r²SCAN gives Rb2Au2Pb (space group C2/c) an absorption of a small sphere in water (400 to 700 nm) of 24 μm²/μm³ and an absorption of a small sphere in water (700 to 1350 nm) of 6.7 μm²/μm³.
r²SCAN gives La6CoRu (space group R-3) an absorption of a small sphere in water (400 to 700 nm) of 16 μm²/μm³ and an absorption of a small sphere in water (700 to 1350 nm) of 4.7 μm²/μm³.
r²SCAN gives MgMnPt2 (space group I4/mmm) an absorption of a small sphere in water (400 to 700 nm) of 14 μm²/μm³ and an absorption of a small sphere in water (700 to 1350 nm) of 3.8 μm²/μm³.
r²SCAN predicts that ScRuIn5 (space group P4/mmm) has an absorption of a small sphere in water (400 to 700 nm) of 12 μm²/μm³ and an absorption of a small sphere in water (700 to 1350 nm) of 5.9 μm²/μm³.
r2SCAN+rVV10 gives TlCa3I8 (space group R-3m) an absorption of a small sphere in water (400 to 700 nm) of 4.2 μm²/μm³ and an absorption of a small sphere in water (700 to 1350 nm) of 2.7 μm²/μm³.
r²SCAN predicts that HfIrPtZn (space group F-43m) has an absorption of a small sphere in water (400 to 700 nm) of 18 μm²/μm³ and an absorption of a small sphere in water (700 to 1350 nm) of 6.1 μm²/μm³.
r²SCAN predicts that Y2Cu5Zn12 (space group R-3m) has an absorption of a small sphere in water (400 to 700 nm) of 21 μm²/μm³ and an absorption of a small sphere in water (700 to 1350 nm) of 2.9 μm²/μm³.
r²SCAN gives Pd3InAl (space group P21/m) an absorption of a small sphere in water (400 to 700 nm) of 24 μm²/μm³ and an absorption of a small sphere in water (700 to 1350 nm) of 4.6 μm²/μm³.